First-principles data

We ran HSE06 hybrid DFT on Y₄RuZn₃ [P4/mmm] and found that its density of states within about 0.2 eV of the Fermi level is 0.592 states/eV per atom.

When PdNiGe [P4/nmm] (+0.75% biaxial strain in the (110) plane) is calculated with r²SCAN+rVV10, the density of states within about 0.2 eV of the Fermi level is 0.165 states/eV per atom.

We ran DFT (PBEsol) on Sr2Ir3Rh [R-3m] and found that its density of states within about 0.2 eV of the Fermi level is 1.000 states/eV per atom, its shear modulus (Hill average) is 56.77 GPa, its Young's modulus (Hill average) is 151.9 GPa, its elastic constant C11 is 237.1 GPa, its elastic constant C12 is 138.9 GPa and its elastic constant C13 is 106.5 GPa.

We ran AM05 on SrGaSi [P-6m2] and found that its density of states within about 0.2 eV of the Fermi level is 0.373 states/eV per atom, its mean Fermi velocity is 6.218 10⁵ m/s, its Drude plasma energy (mean over directions) is 4.191 eV, its Drude plasma energy (in the basal plane) is 4.622 eV, its Drude plasma energy (along c) is 3.155 eV and its resistivity times mean free path, ρλ (mean over directions) is 18.66 10⁻¹⁶ Ω m².

We ran LAK on CdTi₅ [P-6m2] (at 10 gigapascals) and found that its density of states within about 0.2 eV of the Fermi level is 0.671 states/eV per atom.

When SrAg₂GaGe [Imm2] is calculated with HISS, the density of states within about 0.2 eV of the Fermi level is 0.318 states/eV per atom.

We ran HISS+SOC on Ta2W2Nb [I4mm] and found that its density of states within about 0.2 eV of the Fermi level is 0.786 states/eV per atom.

We ran rSCAN on PtAg₃ [Pm-3m] (uniaxial [001] strain of +2%, laterally clamped) and found that its density of states within about 0.2 eV of the Fermi level is 0.289 states/eV per atom, its mean Fermi velocity is 9.899 10⁵ m/s, its energy relative to the unstrained cell is 2.973 meV/atom and its uniaxial stress, positive in tension is 3.223 GPa.